Computed values

compound & space group & functional & result \\
\hline
La3Pt2Si4 & C2/m & r2SCAN & electrons per atom (filled shells, La 5d) 2.1; band centre from the Fermi level (filled shells, La 5d) -2.47 eV; electrons per atom (filled shells, La 4f) 0.2; band centre from the Fermi level (filled shells, La 4f) -1.89 eV; electrons per atom (filled shells, Pt 5d) 8.9; band centre from the Fermi level (filled shells, Pt 5d) -3.76 eV \\
monoclinic La8Co3Au2 & C2/m & r2SCAN & electrons per atom (filled shells, La 5d) 2.2; band centre from the Fermi level (filled shells, La 5d) -1.58 eV; electrons per atom (filled shells, La 4f) 0.2; band centre from the Fermi level (filled shells, La 4f) -1.50 eV; electrons per atom (filled shells, Co 3d) 8.0; band centre from the Fermi level (filled shells, Co 3d) -1.69 eV \\